{"compound": "gaseous TiEt", "system": "name: ethyltitanium", "method": "binary-encounter-Bethe (BEB) theory on G0W0 levels//ωB97X-D3(BJ)", "remark": "not checked against measurements", "total electron-impact ionization cross section at 50 eV [Å²]": 12.1, "total electron-impact ionization cross section at 70 eV [Å²]": 12.3, "total electron-impact ionization cross section at 100 eV [Å²]": 11.7, "total electron-impact ionization cross section at 200 eV [Å²]": 9.06, "total electron-impact ionization cross section at 500 eV [Å²]": 5.27, "total electron-impact ionization cross section at 1000 eV [Å²]": 3.19}